{"formula": "vapor-phase ligand metathesis of RhF6 with Zn(C2H5)2 giving Rh(C2H5)F5 and Zn(C2H5)F", "xc": "ωB97M-V//ωB97X-D3(BJ)", "Eckart tunneling correction factor for the highest transition state at 100 °C": 1, "Eckart tunneling correction factor for the highest transition state at 200 °C": 1, "Eckart tunneling correction factor for the highest transition state at 300 °C": 1, "Eckart tunneling correction factor for the highest transition state at 400 °C": 1}
{"formula": "cubic boron monoarsenide", "sg": "#216", "case": "fully relaxed (110)[001] shear deformation", "xc": "DFT-r2SCAN", "remark": "on a k-mesh that may miss the band edges", "calculated band-gap energy under 17.5% shear deformation [eV]": 0.00, "calculated band-gap energy under 21% shear deformation [eV]": 0.00, "calculated band-gap energy under 23.6% shear deformation [eV]": 0.00, "calculated band-gap energy under 24.5% shear deformation [eV]": 0.00, "calculated band-gap energy under 26.2% shear deformation [eV]": 0.00, "calculated band-gap energy under 28% shear deformation [eV]": 0.86}
{"formula": "amorphous oxide with a metal composition of In:Ga:Zn = 2:3:1", "case": "O atom (bonded to 2 Ga and 1 Zn; to 2 Ga and 2 Zn without the defect; 2.36 Å from the defect) at an O vacancy (charge 0; the missing O was bonded to 1 In and 2 Ga; nearest metals In at 1.3 Å, Ga at 1.8 Å, Ga at 2.4 Å, In at 3.3 Å and Zn at 3.5 Å)", "xc": "DFT-r2SCAN", "remark": "not checked against measurements; a learned potential made the glass; with the core hole its sign may differ", "initial-state O 1s core-level binding energy shift relative to the O average in the defect-free film [eV]": -0.07, "defect-induced initial-state shift in the O 1s binding energy of the same atom [eV]": 0.19}
{"formula": "cubic ruthenium monoaluminide", "sg": "#221", "case": "chemical (antisite) disorder, Bragg–Williams order parameter 0.51, with 1 for perfect order and 0 for complete disorder, initialized ferromagnetically", "xc": "DFT-PBEsol", "remark": "relaxed without spin", "ρ [g/cm^3]": 7.80, "ΔV/V_0 vs. the defect-free crystal with equal site count (uncertainty ≥ 0.5 percentage points) [%]": 3.4}